{"formula": "PdPtGe", "sg": "No. 186", "case": "substitutional As on the Ge site, substituted fraction x = 1/12", "xc": "optPBE-vdW", "density of states within about 0.4 eV of the Fermi level [states/eV per atom]": 0.354}
{"formula": "Ga2NAs", "sg": "No. 26", "xc": "HSE06", "density of states within about 0.4 eV of the Fermi level [states/eV per atom]": 0.018}
{"formula": "Y2BiO2", "sg": "No. 139", "case": "substitutional Hf on the Y site, substituted fraction x = 1/10", "xc": "HSE06", "density of states within about 0.4 eV of the Fermi level [states/eV per atom]": 0.107}
{"formula": "BaCu4P2", "sg": "No. 12", "case": "substitutional As on the P site, substituted fraction x = 1/10", "xc": "PBEsol", "density of states within about 0.4 eV of the Fermi level [states/eV per atom]": 0.362}
{"formula": "SrMg11Pt", "sg": "C2/m", "case": "La substituting for Sr, 1 in 4", "xc": "OFR2", "density of states within about 0.4 eV of the Fermi level [states/eV per atom]": 0.495}
{"formula": "tetragonal yttrium dicarbide", "case": "substitutional N on the C site, substituted fraction x = 1/16", "xc": "r2SCAN", "density of states within about 0.4 eV of the Fermi level [states/eV per atom]": 0.242}
{"formula": "MgPtZn", "sg": "F-43m", "xc": "WC", "remark": "doubtful", "density of states within about 0.4 eV of the Fermi level [states/eV per atom]": 0.339}
{"formula": "L10 NiFe", "sg": "No. 123", "case": "substitutional Sn on the Ni site, with 25% tin", "xc": "PBEsol", "density of states within about 0.4 eV of the Fermi level [states/eV per atom]": 0.869, "spin polarisation near the Fermi level [%]": -45.49, "net spin moment of the cell [μB]": 11.4, "largest spin moment on one atom [μB]": 2.509}
{"formula": "Mo3ReS6Te2", "sg": "No. 25", "case": "substitutional Cl on the S site (site 2 of 3), with 16.7% chlorine", "xc": "rev-vdW-DF2", "density of states within about 0.4 eV of the Fermi level [states/eV per atom]": 0.267}
{"formula": "BaCuAlSi2", "sg": "No. 119", "case": "substitutional As on the Si site, substituted fraction x = 1/10", "xc": "HSE06", "density of states within about 0.4 eV of the Fermi level [states/eV per atom]": 0.236}
{"formula": "AgCuIn4", "sg": "No. 69", "case": "neutral In vacancy (site 2 of 2), 24-atom simulation cell", "xc": "r2SCAN", "density of states within about 0.4 eV of the Fermi level [states/eV per atom]": 0.374}
{"formula": "ScZrSnC", "sg": "No. 164", "case": "neutral C vacancy (next to 6 Zr), 32-atom simulation cell", "xc": "r2SCAN", "density of states within about 0.4 eV of the Fermi level [states/eV per atom]": 0.437}
{"formula": "Ag2CuAl2", "sg": "R3m", "case": "neutral Ag-on-Cu antisite, 35-atom cell", "xc": "HLE17", "density of states within about 0.4 eV of the Fermi level [states/eV per atom]": 0.289}
{"formula": "SnZrNb2S8", "sg": "No. 10", "case": "neutral interstitial Nb, 24-atom simulation cell", "xc": "r²SCAN+D3(BJ)", "density of states within about 0.4 eV of the Fermi level [states/eV per atom]": 0.470}
{"formula": "Sc3GaO", "sg": "No. 63", "xc": "HSE06", "density of states within about 0.4 eV of the Fermi level [states/eV per atom]": 0.484}
{"formula": "pentaniobium trisilicide", "sg": "No. 69", "case": "substitutional Ta on the Nb site (11-fold site), substituted fraction x = 1/20", "xc": "PBEsol", "density of states within about 0.4 eV of the Fermi level [states/eV per atom]": 0.422}
{"formula": "Bi2O2Te", "sg": "I4/mmm", "case": "Gd substituting for Bi, 1 in 10", "xc": "PBEsol", "density of states within about 0.4 eV of the Fermi level [states/eV per atom]": 0.047, "spin polarisation near the Fermi level [%]": 1.82, "net spin moment of the cell [μB]": 7, "largest spin moment on one atom [μB]": 6.848}
{"formula": "Sn2GeTe4", "sg": "No. 2", "case": "substitutional Al on the Sn site, substituted fraction x = 1/10", "xc": "SOGGA", "density of states within about 0.4 eV of the Fermi level [states/eV per atom]": 0.386}
{"formula": "SrCa2Mg9", "sg": "No. 166", "case": "substitutional Eu on the Ca site, substituted fraction x = 1/8", "xc": "PBEsol", "density of states within about 0.4 eV of the Fermi level [states/eV per atom]": 0.743, "spin polarisation near the Fermi level [%]": 15.43, "net spin moment of the cell [μB]": 7.486, "largest spin moment on one atom [μB]": 6.987}
{"formula": "bcc iron", "measured": "ordered moment 2.175 μB (α, for Fe, 300 K, spin moment)", "xc": "LDA (VWN)", "density of states within about 0.4 eV of the Fermi level [states/eV per atom]": 1.013, "spin polarisation near the Fermi level [%]": 32.96, "largest spin moment on one atom [μB]": 2.084}
{"formula": "Fe2Ir4Pt3", "sg": "C2/m", "xc": "LDA", "remark": "not the ground state", "density of states within about 0.4 eV of the Fermi level [states/eV per atom]": 1.188, "spin polarisation near the Fermi level [%]": 2.80, "largest spin moment on one atom [μB]": 2.384}
{"formula": "Nb5Mo", "sg": "No. 123", "case": "substitutional Ti on the Nb site (site 1 of 3), substituted fraction x = 1/20", "xc": "PBEsol", "density of states within about 0.4 eV of the Fermi level [states/eV per atom]": 1.200}
{"formula": "VPt2Pd", "sg": "No. 123", "case": "neutral Pd vacancy, 32-atom simulation cell", "xc": "vdW-DF2", "density of states within about 0.4 eV of the Fermi level [states/eV per atom]": 1.039, "spin polarisation near the Fermi level [%]": 62.18, "net spin moment of the cell [μB]": 9.496, "largest spin moment on one atom [μB]": 1.447}
{"formula": "V2NbMoS8", "sg": "No. 44", "case": "substitutional Ti on the vanadium site, substituted fraction x = 1/4", "xc": "HSE06+D3(BJ)", "remark": "doubtful: the cells may be in different spin or electronic states, so their differences needn't come from the stated change", "density of states within about 0.4 eV of the Fermi level [states/eV per atom]": 0.169, "spin polarisation near the Fermi level [%]": 27.84}